r²SCAN+U run on InTi15O32 (Amm2) finished: V/N = 12 Å³ per atom
r²SCAN+rVV10 run on GdAs23Te12Se24 (Cm) finished: V/N = 26 Å³ per atom
DFT (r2SCAN) run on ZrGeO3 (C2/c) finished: V/N = 14 Å³ per atom
DFT (r2SCAN) run on Sc2ZrRu2CuAg (I4mm) finished: V/N = 17 Å³ per atom